Mn5 Os1 V4 (Cmmm)
functional: PBEsol
ΔE_mix vs. I4/mmm V2Mn3 and I4/mmm V2Os3: -11.09 meV/atom
Voigt-Reuss-Hill Poisson ratio ν_VRH: 0.303
vL (polycrystal): 6.673 km s⁻¹
transverse wave speed cT in a polycrystalline solid: 3.548 km s⁻¹
Debye temperature from elastic constants: 519.7 K